When C2H14Mn2N2O10P2 in No. 1 is calculated with r2SCAN+U+rVV10, the in-plane me* is 0.67 m_e, the density of states effective mass for electrons is 0.74 m_e, the effective DOS Nc (T = 300 K) is 1.6e+19 cm⁻³, the energy of the next same-spin conduction band above the lowest conduction band is 0.96 eV, the opposite-spin CB edge relative to the overall CB minimum is 0.00 eV and the valence-band hole effective mass is 39 m_e.

We ran r2SCAN+rVV10 on La4As2PS in P2/m and found that its incompressibility is 77 GPa.

We ran HSE06 on HgVF6 in No. 148 and found that its maximum magnitude of the atomic-sphere moment μ(V) is 0.77 Bohr magnetons.

We ran r2SCAN+rVV10 shifted to the HSE06 gap on C9H13Cl2N3O in No. 2 and found that its direct optical absorption onset E_onset at 1 μm⁻¹ is 2.97 eV, its theoretical absorption onset relative to the band gap is 0.17 eV, its direct optical absorption onset E_onset at 10 μm⁻¹ is 3.17 eV, its direct absorption coefficient at 589 nm is 0.00 per μm and its maximum theoretical PV efficiency for a 0.5-micrometer-thick absorber (direct absorption only) is 4.5 %.

We ran r2SCAN + spin-orbit coupling on selenium disulfide (SeS2) in No. 1 and found that its energy separation of the spin-split valence bands is 6 meV, its k-linear spin-splitting coefficient of the valence band is 0.10 eV Å and its SOC-induced conduction-band spin splitting is 35 meV.

We ran r2SCAN + spin-orbit coupling on FrCuO in Cmcm and found that its energy separation of the spin-split valence bands is 0.00 meV, its k-linear spin-splitting coefficient of the valence band is 0.00 eV Å, its SOC-induced conduction-band spin splitting is 0.00 meV and its spin-splitting coefficient αCB is 0.00 eV Å.

When Ba2CoAuN in No. 123 is calculated with r2SCAN, the magnetic moment is 0.0 μB/atom.

When La6BiS4 in No. 63 is calculated with r2SCAN+rVV10, the La 5d partial density of states at the Fermi level per eV per La atom is 0.93, the La 4f partial density of states at the Fermi level per eV per La atom is 0.16, the Bi 6s partial density of states at the Fermi level per eV per Bi atom is 0.006, the Bi 6p partial density of states at the Fermi level per eV per Bi atom is 0.075 and the S 3p partial density of states at the Fermi level per eV per S atom is 0.069.

When Hf3Fe2Ru in No. 123 is calculated with r2SCAN, the modulus of elasticity in shear is 92.4 GPa, the elastic modulus is 235 GPa, the Poisson ratio is 0.27, the density ρ is 13 g/cm³, the B is 174 GPa and the universal elastic anisotropy index is 0.42.

We ran r2SCAN+rVV10 on silver iodide-IV and found that its m* of holes parallel to the (001) plane is 0.69 m_e and its effective hole mass along the crystallographic c axis is 0.85 m_e.

When La10Ga3Bi3 in No. 189 is calculated with r2SCAN, the number of electrons in occupied 4p states per Ga atom is 2.2, the gallium 4p band centre (filled states only, Fermi level at zero) is -0.90 eV, the number of electrons in occupied 6s states per Bi atom is 1.6, the bismuth 6s band centre (filled states only, Fermi level at zero) is -10.91 eV, the number of electrons in occupied 6p states per Bi atom is 3.6 and the bismuth 6p band centre (filled states only, Fermi level at zero) is -2.54 eV.

We ran r2SCAN on ordered Hf0.5Ti2.5N2 in No. 12 and found that its resistivity × MFP, worst axis is 22.5 ×10⁻¹⁶ Ω m².